crystal  symmetry  system  functional  result
tetragonal Co3Fe13  P4/mmm  -  r²SCAN  largest atomic magnetic moment 2.84 μB; magnetization 2.52 T; magnitude of the spin polarization at the Fermi level 47 %; E(lowest non-FM order) − E(FM) 195 meV per magnetic atom
monoclinic Cu2ScTe3  C2/m  -  HSE06  calculated band gap Eg 0.00 eV
orthorhombic Dy2SSe2  Pnma  -  r2SCAN+rVV10  orientation-averaged dn/dp 16.56 10⁻³ per GPa; maximum stress-optic coefficient 10.97 per TPa; highest AO figure of merit for longitudinal acoustic waves 22.10 10⁻¹⁵ s³/kg; maximum Brillouin figure of merit n⁷p²/(ρv) 842.9 10⁻⁹ m² s/kg
Bi2NiTcO6  C2/c  -  r2SCAN+U  K0 123 GPa
hexagonal BGe3Nb5  P6_3/mcm  -  r²SCAN  magnetization M 0.00 Bohr magnetons per atom
tetragonal F8HfLi2Sr  I-4  spin-restricted  r2SCAN+U  calculated lowest direct bandgap 7.86 eV
monoclinic CrTe4Ti  C2/m  -  r²SCAN  second-highest principal plasma energy divided by the highest 0.86; solar absorptance of a flat surface 57 %; luminous transmittance in daylight (10 nm film) 41 %; LSPR quality factor −ε′/ε″ (λ = 633 nm) 0.00; 633 nm reflectivity 42 %; polarization contrast in reflectance at 633 nm 14 points
orthorhombic BCo2Fe  Pnma  -  r²SCAN  ρ 8.06 g/cm³; energy relative to the most stable decomposition products 74 meV atom⁻¹; atomisation energy per atom 5.24 eV/atom; total density of states (TDOS) at EF 0.59 per eV per atom
orthorhombic Sb2Se5Sn2  Pnma  -  HSE06  mean atomic volume 28.6 A^3/atom
rhombohedral F6Li2MnZn  R-3  -  r²SCAN  shear modulus 33 GPa; E-modulus 88 GPa
rhombohedral Co2Fe2Ge  R-3m  -  r²SCAN  shear modulus 89 GPa; E-modulus 230 GPa
triclinic In5PbSb3Te  P1  (22-1)-oriented surface  r2SCAN+rVV10  γ_surf 0.49 J m-2
orthorhombic Ag3Al2Rb  Cmcm  (110)-oriented surface  r²SCAN  γ_surf 0.61 J m-2
Ti3MoC4  R-3m  -  r²SCAN  root-mean-square band velocity at EF 5.12 10⁵ m/s; plasma frequency along the a axis 4.06 eV; Drude plasma frequency for E ∥ b 4.06 eV; ωp,c 3.89 eV
orthorhombic Bi4La5Se  Immm  (011)-oriented surface  r²SCAN  γ_surf 0.67 J m-2
PaIn  P-6m2  -  Ziman's formula (on r2SCAN's electron-phonon coupling, with PBEsol's spin-orbit correction)  d ln ρe-ph/dT at T = 300 K (r2SCAN, SOC-corrected where applicable) 0.346 % per K